Within DFT-PBEsol, rhombohedral HfZrCSe [R3m, #160] ((0001) biaxial strain, ε<sub>∥</sub> = -2.4%) is found to have a density of states within about 0.4 eV of the Fermi level of 0.314 states/eV per atom.